Simulation summary

compound & space group & system & method & remark & result \\
\hline
In3P2Sb & I4/mmm & - & PBEsol & - & lowest q = 0 optical phonon frequency ν$_{opt}$ (minus sign if imaginary) 18.74 cm-1 \\
Pd$_{2}$HfSe$_{6}$ & #12 & under biaxial strain of +2% in the (010) plane & rVV10 & - & density of electronic states g(E) within roughly 0.2 eV on either side of the Fermi level 0.174 states/eV per atom; E$_{strained}$ − E$_{unstrained}$ 3.722 meV/atom; mean in-plane stress (negative in compression) 1.231 GPa \\
CoLi$_{5}$SeO$_{2}$ & #123 & - & r2SCAN & - & conduction-band effective mass 0.41 m_0 \\
ReMoTe$_{4}$ & #187 & - & PBEsol+SOC & doubtful: the average over energy may be far from the value at the Fermi level itself, and can even change the other way & density of electronic states g(E) within roughly 0.2 eV on either side of the Fermi level 0.559 states/eV per atom \\